DFT results

| Formula | Symmetry | System | Theory | Remark | Result |
|---|---|---|---|---|---|
| NbGa | Cmcm | -1.5% biaxial strain parallel to (010) | HSE06 | - | volume 16.1 Å³/atom |
| ordered Mg0.6Zn0.4O | Immm | P = 2 GPa | HSE06 | - | calculated band gap 4.57 eV |
| TaTi2Al4 | I4/mmm | - | r2SCAN | - | resistivity at 300 K 41.1 μΩ cm |
| Cu2TiAs2 | P-3m1 | - | r²SCAN+D3(BJ)+SOC | - | calculated band gap 0.00 eV |
| In2B5P3As4 | R3m | - | r2SCAN | - | density 4.907 g/cm³; mean distance to the nearest neighbour 2.119 Å; lattice constant a 3.540 Å; lattice constant c 63.27 Å; mean distance from the B site to its 4 nearest neighbours 2.116 Å |
| ScAg2Ga | P4/mmm | - | HSE06 | without LO-TO splitting | highest zone-center phonon 213 cm-1 |
| ZrNb2ReS8 | P3m1 | +1.6% biaxial strain in (0001), no Poisson relaxation | LDA | - | density of states within about 0.4 eV of the Fermi level 0.620 states/eV per atom; largest spin moment on one atom 0.000 μB |
| CuGeP2 | I-42d | +2% biaxial strain in the (001) plane | r2SCAN | - | volume 18.9 Å³/atom |